Computed values

Task: estimate the HSE06 result for Pb incorporated on the In sublattice in InGa3PAs3 [R3m] (1/4 substitution) (remark: doubtful: it includes the strain energy of another functional's geometry).
Answer: substitution energy 1.84 eV

Task: estimate the SOGGA result for Bi incorporated on the Pd sublattice (4-fold site) in Co3Pd2CuSe8 [R3m] (1/4 substitution) (remark: doubtful: it includes the strain energy of another functional's geometry).
Answer: substitution energy 1.68 eV